Computed values

Formula	Symmetry	Method	Remark	min. optical phonon freq. at Γ (imag. as negative) [cm-1]
tetragonal Ni₄Cu₃	No. 139	DFT (PBEsol)	-	87.62
tetragonal W₂RuPt	No. 139	PET-OMat-S (machine-learned potential)	-	122.7
tetragonal Ti₂NbSb	No. 123	MACE-MPA-0 (machine-learned potential)	-	110.6
tetragonal FePd₂Ni₅	No. 139	EAM (force field)	-	113.9
tetragonal Sc₄ZrAg	No. 123	PET-OMat-S (machine-learned potential)	-	63.46
tetragonal SrMg₂Ag₄	No. 139	DFT (PBEsol)	-	66.81
RhAg2F8	C2/m	r2SCAN meta-GGA	doubtful: it relaxed to a cell whose proportions differ from the given one's by over 8%	-210.4
CoPt5	P-62m	MEAM (force field)	-	85.55
tetragonal W₄Cr₅	No. 139	DFT (PBEsol)	-	114.4
rhombohedral MoNi₂Si₃	No. 160	PET-OMat-S (machine-learned potential)	-	106.6
monoclinic Ca₂Pd₂Au₃	No. 12	DFT (PBEsol)	-	51.82
monoclinic YSc₂Hf₃N₆	No. 12	DFT (PBEsol)	-	142.5